* LiAlSnS4 [I-4]: HSE theoretical bandgap energy 3.27 eV
* ZrPd2Cu [Pmmn]: r²SCAN atomic volume 15.5 Å^3/atom
* Ti3C2As [P63/mmc], (0001) surface: r²SCAN γ_surf 1.50 J m⁻²
* CdAsP [C2]: r2SCAN+rVV10 net spin moment 0.00 μ_B/atom
* Ag3PS4 [Pmn21]: r²SCAN net spin moment 0.00 μ_B/atom
* NiCoO3 [R-3]: r²SCAN modulus of elasticity in shear 112 GPa, elastic modulus 290 GPa
* K2HfF6 [C2/c]: r2SCAN0 ε_∞ 2.11, frequency of the lowest Γ-point optical mode 56 cm^-1, highest optical phonon frequency for q → 0 including the nonanalytic term 563 cm^-1
* TaS [P-6m2]: r²SCAN polarization-dependent reflectance difference (633 nm) 19 points, mean interband contribution to Im ε between 800 and 2500 nm 21.2, average 700–1350 nm optical absorption per particle volume for a small spherical nanoparticle in water 5.8 μm² per μm³, average 400–700 nm optical absorption per particle volume for a small spherical nanoparticle in water 17.0 μm² per μm³